Computed values

Q: What does DFT-PBE give for ordered In₀.₂₅Al₀.₇₅P [Cm, no. 8]?
A: The mean electron effective mass is 0.41 electron masses.

Q: What does DFT-PBE give for Si₂GeO₆ [C222, no. 21] (remark: doubtful: it includes the strain energy of another functional's geometry)?
A: The energy of mixing from SiO2 and GeO2 in the P6422 structure is 5.509 meV/atom.

Q: What does SevenNet-0 (machine-learned potential) give for neutral Cl on the Br site (site 1 of 2) in Li₃Cl₂Br [P3m1, no. 156] (36-atom cell, from the pure elements)?
A: The formation energy is -0.5 eV.

Q: What does r2SCAN+rVV10 give for the (001) surface of β-SbO2 [C2/c] (9.2 Å film)?
A: The surface energy is 1.6 J/m².

Task: estimate the PET-MAD-S 1.6 (machine-learned potential) result for HfMoP₂ [Imm2, no. 44].
Answer: bulk modulus 156 GPa

Task: estimate the DFT-PBEsol result for Re substituting for W in CoWP [Pnma] (1 in 8).
Answer: density of states within about 0.4 eV of the Fermi level 0.627 states/eV per atom

Q: What does DFT (LDA) give for C on the N site (site 2 of 6) in Y₃Sc₂AlN₆ [P3m1, no. 156] (5.56% C) (remark: doubtful: the moment doesn't fit the electron count, so bands are partly filled on this k-mesh)?
A: The calculated gap between filled and empty levels is 0.000 eV.

Q: What does DFT-PBEsol give for the (111) surface of CuRu3 [Pm-3m] (8.6 Å film)?
A: The density of states within about 0.2 eV of the Fermi level is 1.625 states/eV per atom, the spin polarisation near the Fermi level is 7.94 % and the largest spin moment on one atom is 0.375 μB.